Simulation summary

formula & space group & method & remark & total magnetic moment per atom [μB/atom] \\
\hline
LiCa2Ga2N2F & I4/mmm & r2SCAN meta-GGA & - & 0.00 \\
Y7O6F9 & P2/c, no. 13 & r2SCAN meta-GGA & - & 0.00 \\
Mg8AlO (magnesium aluminum oxide) & P-3m1, no. 164 & r2SCAN meta-GGA & - & 0.00 \\
Sr2LaY2Se4I2 & P-3m1, no. 164 & r²SCAN+rVV10 & - & 0.00 \\
HgAl2S4 & I-4 & HSE06 hybrid DFT & - & 0.00 \\
AgInTeSe & Pna21 & r²SCAN+rVV10 & - & 0.00 \\
Mo2GaC MAX phase & P63/mmc & GGA-PBEsol & - & 0.00 \\
AuSi2P3 & P3m1 & HSEsol & - & 0.00 \\
CsNbWTe4 (cesium niobium tungsten telluride) & Pbcm, no. 57 & HSE06 hybrid DFT & - & 0.00 \\
Ga2SbP & I-42d, no. 122 & r2SCAN meta-GGA & - & 0.00 \\
BiNbOF6 & Aem2, no. 39 & r²SCANh & - & 0.00 \\
MgN2 (magnesium nitride) & R-3m, no. 166 & vdW-DF3-opt2 & - & 0.00 \\
Ba2ZrPoO6 & Fm-3m, no. 225 & r2SCAN meta-GGA & - & 0.00 \\
Sr3Bi2O & Pbam & r²SCAN+rVV10 & - & 0.00 \\
InV3O9 & P21/m & r²SCAN+U & - & 0.00 \\
Ta2NiRuB4 (tantalum nickel ruthenium boride) & Cm, no. 8 & r2SCAN meta-GGA & - & 0.00 \\
SrTiO3 & R3m & r2SCAN meta-GGA & - & 0.00 \\
TlPb2LaSnSe4S & R3m, no. 160 & r2SCAN meta-GGA & - & 0.00 \\
CaAlZr6N8 (calcium aluminum zirconium nitride) & P3m1, no. 156 & GGA-PBEsol & - & 0.00 \\
BaHfN2 (barium hafnium nitride) & P4/nmm, no. 129 & HSEsol & - & 0.00 \\
BeSnAsP & Cc, no. 9 & HSE06 hybrid DFT & - & 0.00 \\
Na3MgAs (sodium magnesium arsenide) & P4/nmm, no. 129 & r2SCAN meta-GGA & - & 0.00 \\
CaF2 (calcium fluoride) & P4_2/mnm, no. 136 & r2SCAN meta-GGA & - & 0.00 \\
Ag2GaBO4 & I-4, no. 82 & r2SCAN meta-GGA & - & 0.00 \\
MnAl6C4 (manganese aluminum carbide) & P-3m1, no. 164 & r2SCAN meta-GGA & - & 0.00 \\
Sn2SbTe & R-3m, no. 166 & r2SCAN meta-GGA & - & 0.00 \\
KCaBrCl4 & Pnma, no. 62 & HSEsol & - & 0.00 \\
MoSeS & P-6m2, no. 187 & r²SCAN+D4 & - & 0.00 \\
HfW2O8 (hafnium tungsten oxide) & P-31c, no. 163 & r²SCAN+rVV10 & - & 0.00 \\
Cs2MnWN4 (cesium manganese tungsten nitride) & Cm, no. 8 & r2SCAN meta-GGA & the magnetic order is undecided & 0.00 \\
Cs2SmReN4 (cesium samarium rhenium nitride) & P2_1/m, no. 11 & r2SCAN meta-GGA & 4f moments left out & 0.00 \\
Li16O7 (lithium oxide) & Fm-3m, no. 225 & r2SCAN meta-GGA & - & 0.00 \\